First-principles data

bare Ru(0001) versus methylated amorphous SiO2 (a model of SiOCH), with 2.8 Si-CH3 and 1.4 OH per nm², initial uptake of tricarbonyl(trimethylenemethane)ruthenium after the inhibitor benzotriazole (100 Pa; a layer with a one-molecule gap in each cell wherever it stays), at 10 Pa precursor
functional: transition-state theory on rev-vdW-DF2//r2SCAN+rVV10 (no better than guessing on published processes)
remark: this method missed its lab check on sticking probabilities; first steps on ideal surfaces, not a film's selectivity; one patch of a glass that a learned potential made; the limits are for a further step that takes 1 s or no time; the slab may have a lower form; this approach missed its lab check on selectivity; uptake on Ru(0001) may be too high; uptake on SiOCH may be too low
lower bound on log10(r_uptake on Ru(0001) / r_uptake on SiOCH) at 250 °C: 9.9
lower bound on log10(r_uptake on Ru(0001) / r_uptake on SiOCH) at 350 °C: 9.0
upper limit of log10(R_Ru(0001)/R_SiOCH) for uptake at 250 °C: 12.3
upper limit of log10(R_Ru(0001)/R_SiOCH) for uptake at 350 °C: 13.1